DFT results

Formula; Case; Method; Remark; Minimum interatomic distance between O of the adsorbed molecule and Ti of the substrate surface [angstrom]; Bader charge of the adsorbate [e]
amorphous TiO2 surface with an OH density of 4.1 nm⁻²; "H2O adsorbed on a full inhibitor layer of trimethoxy(propyl)silane (bound by Si(nPr)(OMe)3 + H* → SiC5H13O2* + CH4O; 2.0 per nm²), 1.46 nm² periodic slab model"; r²SCAN+rVV10; "one patch of a glass that a learned potential made; the reference surface relaxed to a lower form"; 2.24; 0.03